Simulation summary

formula  system  theory  remark  result
the reaction Ru(tmm)(CO)3* → Ru(CO)3* + tmm* on Al-terminated RuAl(100) precovered with 16.1 H per nm²  1.61 nm² cell, tmm: trimethylenemethane  harmonic transition-state theory on rev-vdW-DF2  this method missed its lab check on clean surfaces' barriers; DFT didn't follow the whole path; may be too fast, as any rise to the separated fragments isn't counted  log10(kf/s⁻¹) at 200 °C 13.0; log10(kf/s⁻¹) at 300 °C 13.0; log10(kf/s⁻¹) at 400 °C 13.0; log10 of the probability of reaction per impinging gas molecule at 300 °C, provided the layer does not block it 0.0
reaction SiCl* + H* → HCl* + Si* on Ni/Si-terminated NiSi(010) (axes b < a < c)  -  harmonic transition-state theory on rev-vdW-DF2  this method missed its lab check on barriers; only an estimate, as no saddle converged  log10 of the forward rate constant in site⁻¹ s⁻¹ at 200 °C and unit coverages -2.2; log10 of the forward rate constant in site⁻¹ s⁻¹ at 300 °C and unit coverages 0.8; log10 of the forward rate constant in site⁻¹ s⁻¹ at 400 °C and unit coverages 2.8; base-10 logarithm of the per-site reverse rate constant in s⁻¹ at 300 °C and unit coverages 13.1
H abstraction from adsorbed Mo((CH₃)₃CN)2(N(CH₃)₂)2, giving Mo(CH₃C(CH₂)(CH₃)N)((CH₃)₃CN)(N(CH₃)₂)2* and H*, on Mo(110) at a CH₃ precoverage of 5.7 nm⁻²  1.75 nm² surface supercell  harmonic transition-state theory on rev-vdW-DF2  this method missed its lab check on clean surfaces' barriers; getting through the layer probably has a higher barrier; may be too fast, as any rise to the separated fragments isn't counted  log10(kf/s⁻¹) at 200 °C -3.0; log10(kf/s⁻¹) at 300 °C -1.6; log10(kf/s⁻¹) at 400 °C -0.5; log10 of the probability of reaction per impinging gas molecule at 300 °C, provided the layer does not block it -13.7
the reaction CH* → C* + H* on Al/Cu-terminated η2-CuAl(001) (axes b < c < a)  -  harmonic transition-state theory on rev-vdW-DF2  this method missed its lab check on barriers  log10(kf/s⁻¹) at 200 °C -5.7; log10(kf/s⁻¹) at 300 °C -2.4; log10(kf/s⁻¹) at 400 °C 0.0; base-10 logarithm of the per-site reverse rate constant in s⁻¹ at 300 °C and unit coverages 3.8
reaction Ru(Me-amd)2(CO)2* + H* → Ru(Me-amd)(CO)2* + HMe-amd* on Ru(0001) precovered with 5.0 H per nm²  1.59 nm² cell, HMe-amd: N,N'-dimethylacetamidine, Me-amd: N,N'-dimethylacetamidinate  harmonic transition-state theory on optB88-vdW//rev-vdW-DF2  the same calculation in rev-vdW-DF2 missed its lab check on clean surfaces' barriers; the barrier may be far too high, as the path may not begin at the reactant's lowest pose; the saddle has no imaginary mode on a rigid slab; the search may have missed a lower arrangement of the layer; the barrier may be too low, as DFT didn't follow the whole path; DFT didn't follow the whole path; may be too fast, as any rise to the separated fragments isn't counted  log10 of the forward rate constant in site⁻¹ s⁻¹ at 200 °C and unit coverages -2.5; log10 of the forward rate constant in site⁻¹ s⁻¹ at 300 °C and unit coverages 0.5; log10 of the forward rate constant in site⁻¹ s⁻¹ at 400 °C and unit coverages 2.6
reaction Ir(MeCp)(cod)* + O* → Ir(cod)* + cyclo[C(CH3)CH(O)CHCHCH]* on Ir(100)  cod: 1,5-cyclooctadiene  harmonic transition-state theory on RPBE//rev-vdW-DF2  the path may rise further; only an estimate, as no saddle converged  log10 of the forward rate constant in site⁻¹ s⁻¹ at 200 °C and unit coverages 11.1; log10 of the forward rate constant in site⁻¹ s⁻¹ at 300 °C and unit coverages 11.2; log10 of the forward rate constant in site⁻¹ s⁻¹ at 400 °C and unit coverages 11.4; base-10 logarithm of the per-site reverse rate constant in s⁻¹ at 300 °C and unit coverages -9.3
dissociation of adsorbed CO into C* and O* on Co/Si-terminated CoSi(100) precovered with 3.4 CO nm⁻²  1.17 nm² surface supercell  harmonic transition-state theory on optB88-vdW//rev-vdW-DF2  the same calculation in rev-vdW-DF2 missed its lab check on clean surfaces' barriers  log10(kf/s⁻¹) at 200 °C -16.6; log10(kf/s⁻¹) at 300 °C -11.7; log10(kf/s⁻¹) at 400 °C -8.2; log10 of the probability of reaction per impinging gas molecule at 300 °C, provided the layer does not block it -9.8
reaction RhCl(CO)2* → Rh(CO)2* + Cl* on Si-terminated MnP-type RhSi(011) (axes b < a < c) precovered with 7.6 CH3 per nm²  1.58 nm² surface supercell  harmonic transition-state theory on r2SCAN+rVV10//rev-vdW-DF2  the same calculation in rev-vdW-DF2 missed its lab check on clean surfaces' barriers; the surface itself rearranges; the layer rearranges into a higher form than its reference, and a lower one may exist; the barrier may be too high, as the path starts above the reactants' lowest state; the search may have missed a lower arrangement of the layer; may be too fast, as any rise to the separated fragments isn't counted  log10(kf/s⁻¹) at 200 °C 7.2; log10(kf/s⁻¹) at 300 °C 8.3; log10(kf/s⁻¹) at 400 °C 9.1
bond cleavage in SiH₃Cl* giving SiH₂Cl* + H* on Si-terminated C54-TiSi₂(111) after preadsorption of 8.8 Br atoms nm⁻²  1.36 nm² surface supercell  harmonic transition-state theory on rev-vdW-DF2  this method missed its lab check on clean surfaces' barriers; the surface itself rearranges; the layer rearranges into a lower form than its reference; the layer has a lower arrangement that the search missed; the barrier may be too high, as the path starts above the reactants' lowest state; counts from the reactant's rearranged layer; the top may be too high, as its layer is in a higher form than the reactant's; the search may have missed a lower arrangement of the layer; may include a further rebuilding of the surface; the layer is metastable  log10(kf/s⁻¹) at 200 °C -7.6; log10(kf/s⁻¹) at 300 °C -4.4; log10(kf/s⁻¹) at 400 °C -2.0
the reaction MoCl4* + Si* → MoCl3* + SiCl* on Si-terminated tetragonal MoSi2(112) precovered with 16.9 Si per nm²  1.24 nm² cell  harmonic transition-state theory on rev-vdW-DF2  this method missed its lab check on clean surfaces' barriers; the surface itself rearranges; the layer rearranges into a lower form than its reference; the layer has a lower arrangement that the search missed; may be too fast, as any rise to the separated fragments isn't counted  log10 of the forward rate constant in site⁻¹ s⁻¹ at 200 °C and unit coverages 6.8; log10 of the forward rate constant in site⁻¹ s⁻¹ at 300 °C and unit coverages 7.9; log10 of the forward rate constant in site⁻¹ s⁻¹ at 400 °C and unit coverages 8.7
surface reaction CHCHC* → CHC* + CH* on the Si termination of HfSi(210) indexed with b < c < a  -  harmonic transition-state theory on optB88-vdW//rev-vdW-DF2  the same calculation in rev-vdW-DF2 missed its lab check on barriers  log10(kf/s⁻¹) at 200 °C -3.2; log10(kf/s⁻¹) at 300 °C -0.2; log10(kf/s⁻¹) at 400 °C 1.9; base-10 logarithm of the per-site reverse rate constant in s⁻¹ at 300 °C and unit coverages 4.6
SiH₂I₂* → SiH₂I* + I* on the Si-terminated Mo₃Si(110) surface with 3.7 N(CH₃)₂/nm² preadsorbed  1.35 nm² surface supercell  harmonic transition-state theory on rev-vdW-DF2  this method missed its lab check on clean surfaces' barriers; the layer rearranges into a higher form than its reference, and a lower one may exist; the search may have missed a lower arrangement of the layer  log10(kf/s⁻¹) at 200 °C 11.4; log10(kf/s⁻¹) at 300 °C 11.6; log10(kf/s⁻¹) at 400 °C 11.7; base-10 logarithm of the per-site reverse rate constant in s⁻¹ at 300 °C and unit coverages 7.0
Ti(CH₃)₂ + H → Ti(CH₃) + CH₄ reaction with all species adsorbed on Si/Ti-terminated Ti₅Si₃(0001)  -  harmonic transition-state theory on optB88-vdW//rev-vdW-DF2  the same calculation in rev-vdW-DF2 missed its lab check on barriers; the program warned about an electronic state; only an estimate, as no saddle converged  log10 of the forward rate constant in site⁻¹ s⁻¹ at 200 °C and unit coverages -6.8; log10 of the forward rate constant in site⁻¹ s⁻¹ at 300 °C and unit coverages -3.2; log10 of the forward rate constant in site⁻¹ s⁻¹ at 400 °C and unit coverages -0.7; base-10 logarithm of the per-site reverse rate constant in s⁻¹ at 300 °C and unit coverages 7.3
SiHCl₃* dissociation to SiCl₃* + H* on the Ru/Si termination of CsCl-type RuSi(110), O-precovered at 12.3 nm⁻²  0.97 nm² surface supercell  harmonic transition-state theory on RPBE//rev-vdW-DF2  the surface itself rearranges; the layer rearranges into a lower form than its reference; the layer has a lower arrangement that the search missed; the barrier may be too high, as the path starts above the reactants' lowest state; counts from the reactant's rearranged layer; the top may be too high, as its layer is in a higher form than the reactant's; the search may have missed a lower arrangement of the layer; may include a further rebuilding of the surface; may be too fast, as any rise to the separated fragments isn't counted; the reactant is unbound in this method, so this means little  log10(kf/s⁻¹) at 200 °C -10.6; log10(kf/s⁻¹) at 300 °C -6.6; log10(kf/s⁻¹) at 400 °C -3.8
elementary step CH₃CH(CH₃)NCHCH₃* → CH₃CH(CH₃)NCCH₃* + H* at the Co/Si-terminated (110) surface of CoSi₂  -  harmonic transition-state theory on optB88-vdW//rev-vdW-DF2  the same calculation in rev-vdW-DF2 missed its lab check on barriers  log10(kf/s⁻¹) at 200 °C 8.6; log10(kf/s⁻¹) at 300 °C 9.4; log10(kf/s⁻¹) at 400 °C 10.0; base-10 logarithm of the per-site reverse rate constant in s⁻¹ at 300 °C and unit coverages 8.3; log10 of the reaction probability per gas-surface collision at 300 °C 0.0
the reaction Rh(CH2CHCHCH2)(Cp)* + O* → Rh(cyclo[CCHCHCHCH])(CH2CHCHCH2)* + OH* on Rh(100)  -  harmonic transition-state theory on RPBE//rev-vdW-DF2  an adsorbate's ring lies on the surface, and has nearly left its metal; a lower path, on which other bonds change too, may exist  log10 of the forward rate constant in site⁻¹ s⁻¹ at 200 °C and unit coverages -3.6; log10 of the forward rate constant in site⁻¹ s⁻¹ at 300 °C and unit coverages -0.8; log10 of the forward rate constant in site⁻¹ s⁻¹ at 400 °C and unit coverages 1.2; base-10 logarithm of the per-site reverse rate constant in s⁻¹ at 300 °C and unit coverages -9.0